r2SCAN on r2SCAN+rVV10 geometries run on clean (10-10)-oriented AlN surface, surface Al atom (bonded to 3 N, and to C of the adsorbate; 0.1 Å above the adsorbate-free surface's top heavy atom) beside intact adsorbed AlMe3, 1.08 nm⁻² coverage (remark: at best metastable, as a reacted form is lower) finished: atoms-in-molecules (AIM) charge on Al in the ground state = 2.39 e, Q_Bader of Al (final state, incl. core-hole charge) = 2.61 e
r2SCAN on r2SCAN+rVV10 geometries run on bare, unpassivated (0001) surface of the α polymorph of Al2O3, Al atom (bonded to 2 C and Cl, and to 3 O of the surface) of intact adsorbed AlMe2Cl, 0.73 nm⁻² coverage finished: atoms-in-molecules (AIM) charge on Al in the ground state = 2.45 e, Q_Bader of Al (final state, incl. core-hole charge) = 2.60 e, number of electrons gained by the adsorbate on core-hole formation from Bader analysis, which overestimates the charge transfer = 0.31
r2SCAN on r2SCAN+rVV10 geometries run on clean (110)-oriented NiAl surface, surface Al atom (bonded to 6 Ni and 2 Al, and to Cl of the adsorbate; 0.2 Å above the adsorbate-free surface's top heavy atom; one of 4 alike) beside intact adsorbed WCl5, 1.08 nm⁻² coverage (remark: may include a change of magnetic state) finished: Q_Bader of Al (final state, incl. core-hole charge) = 0.34 e
r2SCAN on r2SCAN+rVV10 geometries run on clean (110)-oriented RuAl surface, surface Al atom (bonded to 6 Ru and 4 Al, and to Al of the adsorbate; 0.1 Å below the adsorbate-free surface's top heavy atom) beside intact adsorbed AlEt3, 1.00 nm⁻² coverage finished: atoms-in-molecules (AIM) charge on Al in the ground state = 1.78 e, Q_Bader of Al (final state, incl. core-hole charge) = 0.17 e